## CoIrAgAl₃ (I4/mmm, tetragonal)
LDA results
near-Fermi-level density of states (DOS, window half-width ≈ 0.4 eV): 0.378 states/eV per atom

## SnIn₄Te₇ (P3̄m1, trigonal)
r2SCAN+rVV10 results
near-Fermi-level density of states (DOS, window half-width ≈ 0.4 eV): 0.290 states/eV per atom

## TlSe-type In₀.₅Ga₀.₅Se, I4cm starting geometry
WC results
near-Fermi-level density of states (DOS, window half-width ≈ 0.4 eV): 0.142 states/eV per atom
energy per atom referenced to the I4/mcm structure: -21.92 meV atom⁻¹

## NbTe₂ (niobium ditelluride) (P6̄m2, hexagonal), -3% [11̄00] uniaxial strain
HSE06+D3(BJ) results
near-Fermi-level density of states (DOS, window half-width ≈ 0.4 eV): 0.584 states/eV per atom
strain-induced change in total energy: 8.419 meV atom⁻¹
uniaxial stress (+ tensile, − compressive): -3.714 GPa

## NbHfPt₂Te₈ (C2/m, monoclinic)
HSE06 results
near-Fermi-level density of states (DOS, window half-width ≈ 0.4 eV): 0.330 states/eV per atom

## CrRhPd₆ (P4/mmm, tetragonal), -2% (110) biaxial strain
r2SCAN+rVV10 results
remark: doubtful
near-Fermi-level density of states (DOS, window half-width ≈ 0.4 eV): 1.324 states/eV per atom
maximum local spin moment: 3.374 Bohr magnetons

## TaTi₂Si₃C₆ (P3m1, trigonal)
PBEsol results
near-Fermi-level density of states (DOS, window half-width ≈ 0.4 eV): 0.247 states/eV per atom

## Sn3Pt2Se10 (P-3m1)
rev-vdW-DF2 results
near-Fermi-level density of states (DOS, window half-width ≈ 0.4 eV): 0.186 states/eV per atom

## Fe₆PtNi (I4/mmm, tetragonal)
PBEsol results
remark: doubtful
near-Fermi-level density of states (DOS, window half-width ≈ 0.4 eV): 1.214 states/eV per atom
spin polarisation in the vicinity of the Fermi level: -33.00 %

## Zn₄InPbSi₂As₈ (Amm2, orthorhombic), +2% [010] uniaxial strain
LDA results
near-Fermi-level density of states (DOS, window half-width ≈ 0.4 eV): 0.320 states/eV per atom

## Pd5P (C2/m), on the lattice of Pd5As
HSE06 results
remark: doubtful: this method may have relaxed the cell to another structure than the given one
near-Fermi-level density of states (DOS, window half-width ≈ 0.4 eV): 0.344 states/eV per atom

## Cd₂In₃MnS₈ (R3̄m, rhombohedral)
PBEsol results
near-Fermi-level density of states (DOS, window half-width ≈ 0.4 eV): 0.197 states/eV per atom
spin polarisation in the vicinity of the Fermi level: 42.48 %
maximum local spin moment: 3.547 Bohr magnetons